Crystal; Symmetry; Case; Functional; Remark; Formation energy [eV]
Si-II; -; Si(i) (q = 0), 32-atom supercell, referenced to the pure elements; DFT-PBE; doubtful: it includes the strain energy of another functional's geometry; 2.05
In6P4SbAs; Pm; Va(In) (q = 0) (site 1 of 6), 24-atom supercell, referenced to the pure elements; DFT-PBEsol; -; 3.76